* Au6 Hf1 Mg5 (P1̄), neutral Hf-on-Mg antisite defect (Hf_{Mg}) (site 1 of 3), supercell of 24 atoms: DFT-r2SCAN N(E) within ~0.4 eV of E_F 0.391 states/eV per atom
* Ga2 In1 Ru1 Sc4 (R3̄m), neutral Ru-site vacancy (V_{Ru}), supercell of 32 atoms: DFT-PBEsol N(E) within ~0.4 eV of E_F 0.490 states/eV per atom
* Ti2NbSn (Ama2), neutral Ti vacancy (site 1 of 2), 32-atom cell: DFT-r2SCAN N(E) within ~0.4 eV of E_F 1.183 states/eV per atom
* half-Heusler ZrRuSb: DFT-r2SCAN N(E) within ~0.4 eV of E_F 1.076 states/eV per atom
* ordered Sc₄.₅Al₁.₅N (P3̄m1), Cd incorporated on the Al sublattice (Cd_{Al}) (site 2 of 2), 1 of 6 replaced: DFT-HSE06 N(E) within ~0.4 eV of E_F 0.628 states/eV per atom
* Ni2 Pt1 Sc3 (P4/mmm): DFT-HSE06 N(E) within ~0.4 eV of E_F 0.499 states/eV per atom
* Hf2 Nb1 Se3 Te3 (P1): rVV10 N(E) within ~0.4 eV of E_F 0.472 states/eV per atom
* Ir1 Li8 O6 (R3̄), P incorporated on the O sublattice (P_{O}), dopant: P, 16.7%: rev-vdW-DF2 N(E) within ~0.4 eV of E_F 0.244 states/eV per atom, spin polarization near E_F -2.79 %, net spin magnetization integrated over the cell 1.729 Bohr magnetons, maximum local spin moment 0.521 Bohr magnetons
* CrPd2Au (P4/mmm), neutral Au-on-Pd antisite, 32-atom cell: vdW-DF-C09 N(E) within ~0.4 eV of E_F 0.916 states/eV per atom, spin polarization near E_F 72.28 %, net spin magnetization integrated over the cell 27.97 Bohr magnetons, maximum local spin moment 3.456 Bohr magnetons
* ordered AgTe₀.₅S₀.₅ (Cmc2₁): DFT-HSE06 N(E) within ~0.4 eV of E_F 0.049 states/eV per atom
* A15 Mo3Al (Pm-3n): rev-vdW-DF2 N(E) within ~0.4 eV of E_F 0.450 states/eV per atom
* Co1 Fe11 Ni4 (C2/m): DFT (LDA) N(E) within ~0.4 eV of E_F 0.904 states/eV per atom, spin polarization near E_F -57.49 %, maximum local spin moment 2.701 Bohr magnetons
* LaNi6Ge4 (P-6m2), neutral N interstitial, 33-atom cell: r²SCAN+SOC N(E) within ~0.4 eV of E_F 0.542 states/eV per atom
* ordered Sc₂AsSe₀.₅S₀.₅ (P2/m), Br incorporated on the S sublattice (Br_{S}), 1 of 4 replaced: r²SCAN+SOC N(E) within ~0.4 eV of E_F 0.430 states/eV per atom
* Au2 Ca1 Ga1 Ge1 (P4/nmm): r²SCAN+SOC N(E) within ~0.4 eV of E_F 0.389 states/eV per atom
* Al1 Ti2 W1 (Fm3̄m), Hf incorporated on the Ti sublattice (Hf_{Ti}), 1 of 16 replaced: rev-vdW-DF2 N(E) within ~0.4 eV of E_F 0.685 states/eV per atom
* In1 Nb1 (I4/mmm): DFT-r2SCAN (remark: doubtful: the cell's symmetry or starting geometry may have kept it from a lower structure) N(E) within ~0.4 eV of E_F 0.596 states/eV per atom
* Ba2Cd (I4/mmm): DFT-PBEsol N(E) within ~0.4 eV of E_F 1.015 states/eV per atom
* Ba1 Mn1 S4 Y1 (P2₁/m): DFT-r2SCAN N(E) within ~0.4 eV of E_F 0.233 states/eV per atom, spin polarization near E_F 99.65 %, maximum local spin moment 3.537 Bohr magnetons
* Mo1 N2 Ta3 (P3m1), P incorporated on the N sublattice (P_{N}) (next to 6 Ta), 1 of 8 replaced: DFT-HSE06 N(E) within ~0.4 eV of E_F 0.407 states/eV per atom
* B4 Nb3 Ti1 (Pmm2), Ga incorporated on the B sublattice (Ga_{B}) (site 4 of 4), 1 of 16 replaced: DFT-r2SCAN N(E) within ~0.4 eV of E_F 0.287 states/eV per atom
* B2 IrAl (Pm3̄m): vdW-DF3-opt1 N(E) within ~0.4 eV of E_F 0.371 states/eV per atom
* As1 Ca1 N1 Ni1 (P4/nmm), Sr incorporated on the Ca sublattice (Sr_{Ca}), 1 of 8 replaced: rev-vdW-DF2 N(E) within ~0.4 eV of E_F 0.387 states/eV per atom
* 1T-HfTe2 (P-3m1), Mg substituting for Hf, 25% Mg: HSE12 N(E) within ~0.4 eV of E_F 0.377 states/eV per atom
* Au1 Ca4 Zn1 (P4/mmm): TM N(E) within ~0.4 eV of E_F 0.803 states/eV per atom
* Ni4 U1 Zn1 (F4̄3m): HSEsol N(E) within ~0.4 eV of E_F 0.664 states/eV per atom
* In1 Ni8 Sc3 (R3m), Ga incorporated on the In sublattice (Ga_{In}), 1 of 4 replaced: DFT-PBEsol N(E) within ~0.4 eV of E_F 0.826 states/eV per atom
* Cu6 Pd1 Zn1 (P6̄m2), Mn incorporated on the Pd sublattice (Mn_{Pd}), 1 of 6 replaced: DFT-r2SCAN N(E) within ~0.4 eV of E_F 0.313 states/eV per atom, spin polarization near E_F -1.07 %, net spin magnetization integrated over the cell 4.286 Bohr magnetons, maximum local spin moment 4.022 Bohr magnetons
* ZrNiAl-type ScRuSi, Sn incorporated on the Si sublattice (Sn_{Si}) (9-fold site), 1 of 9 replaced: DFT-HSE06 N(E) within ~0.4 eV of E_F 0.149 states/eV per atom
* Y5Ag (P4/mmm): HSEsol N(E) within ~0.4 eV of E_F 1.199 states/eV per atom
* Ca2 Pd3 Sb2 (C2/m), neutral Sb-on-Ca antisite defect (Sb_{Ca}), supercell of 28 atoms: DFT-PBEsol N(E) within ~0.4 eV of E_F 0.409 states/eV per atom
* Sc4Si3 (I-43d): DFT-r2SCAN N(E) within ~0.4 eV of E_F 0.460 states/eV per atom